optB88-vdW run on CsI3 (Pnma), (001) surface plane, slab thickness = 10.1 Å finished: ionisation energy = 6.12 eV
PBE+D3(BJ) run on ordered Ga0.5Al0.5N (Pmc21), (010) surface plane, slab thickness = 5.4 Å finished: ionisation energy = 5.79 eV